DFT results

According to DFT (PBE), AgScTe2 (space group P4/mmm) (at 1 GPa) has a mass per unit volume of 6.545 g/cm^3, a ⟨d_NN⟩ of 2.954 Å and a shortest interatomic distance involving Ag of 2.954 Å. According to MACE-MPA-0 (machine-learned potential), ordered In0.25Ga0.25Al0.5N (space group I-42m) (applied [100]–[001] shear of +4.5%) has a total energy per atom referenced to zero strain of 10.96 meV/atom and a shearing stress (τ) of 6.415 GPa. According to DFT (PBEsol), InAlO3 (space group R3c) (+2.25% biaxial strain in the (0001) plane) (remark: without LO-TO splitting) has an ω_max(Γ) of 645 1/cm. According to MACE-MPA-0 (machine-learned potential), MnSnBi (space group Fmmm) (biaxially strained by -2.25% in the (010) plane) has a total energy per atom referenced to zero strain of 7.863 meV/atom and a mean in-plane stress σ_∥ (positive = tensile) of -2.633 GPa. At the DFT (PBEsol) level, Pb3Ge3WO12 (space group R3) (biaxially strained by -1% in the (0001) plane) (remark: doubtful) shows an effective mass of electrons of 2.59 m0. As measured, MgO (Fm-3m) has a refractive index of 1.7 (infrared material). As measured, MgO (rocksalt, Fm-3m) has an electronic permittivity of 2.94. According to DFT (PBEsol), wurtzite MgO (space group P63mc) has a lowest zone-center optical phonon frequency (negative if imaginary) of 191.8 1/cm, an average high-frequency dielectric constant of 3.010, a directionally averaged long-wavelength refractive index of 1.735 and a birefringence Δn (n_e − n_o) of 0.032. At the r2SCAN meta-GGA level, ScGe2SbSe5 (space group P3m1) shows a direction-averaged hole mass m_h (harmonic mean) of 0.434 m0. According to revPBE+D3(BJ), In4Ga4SSe7 (space group P3m1) (+1.5% biaxial strain in the (0001) plane) has a direction-averaged hole mass m_h (harmonic mean) of 0.239 m0.